DFT results

- NbSiAs in P4/nmm, tetragonal, (100) slab, 7.0 Å film: PBEsol work function Φ 4.5 eV
- CoAl5 in P2/m, monoclinic: PET-OMat-S (machine-learned potential) E_form -0.1 eV/atom